First-principles data

BeTe (F-43m) by AFQMC on the volume (with the RPA's size correction) -> V0 (AFQMC) 22.29 Å³ per atom, ΔV/V (AFQMC − DFT) -2.0 %, AFQMC bulk modulus 61 GPa; vs expt.: bulk modulus 66.8 GPa